DFT results

Compound	System	Functional	Remark	Log10 of the zero-point-corrected forward rate per second (at 125 °C)	Log10 of the zero-point-corrected forward rate per second (at 400 °C)
threefold-coordinated Si atom with one dangling bond and three N neighbours, near the interface between Si3N4 and GaN(1-100)	5.0 Å into the amorphous Si3N4 from interface 2, total charge 0, reaction: Si• + H2 → Si-H + H	RPBE + transition-state theory with a kT/h prefactor	one path at one site in one model; the released atom ends up bonded, not free; an end point may not be fully relaxed; the bonds that change differ from those named; more than one step, with one saddle converged; not checked against measurements	8.5	10.5